Simulation summary

Si-site P at the junction of amorphous Ti0.50(Si,Ge)0.50 with Si0.5Ge0.5 (wide sample no. 3, plane 4, site no. 2, local environment: 1 Ge, 3 Si) | HSE06 + spin-orbit coupling | E_seg relative to the bulk: -0.92 eV | electron Schottky barrier shift Δφ_Bn: -0.341 eV
substitutional As on Si site 8 (7 Ti and 1 Si neighbors) in the film of the amorphous Ti0.50Si0.50/Si contact (sample 1) | r²SCAN (VASP, relaxed, cells: 2) | E_seg relative to the bulk: -1.17 eV | electron Schottky barrier shift Δφ_Bn: 0.005 eV | ΔV on dopant incorporation: 2.37 Å3
amorphous Ti0.50(Si,Ge)0.50 contact to Si0.5Ge0.5 with Ge replaced by Se at film site 3 (neighbouring atoms 4 Ti and 3 Si, wide sample 3) | HSE06 + spin-orbit coupling | E_seg relative to the bulk: -2.02 eV | electron Schottky barrier shift Δφ_Bn: -0.025 eV
substitutional Sb on Si site 4 (7 Ti and 3 Si neighbors) in the film of the amorphous Ti0.50Si0.50/Si contact (sample 3) | r²SCAN (VASP, relaxed, k points: 4, spin orbit: False) | E_seg relative to the bulk: 0.59 eV | electron Schottky barrier shift Δφ_Bn: 0.02 eV | ΔV on dopant incorporation: 8.75 Å3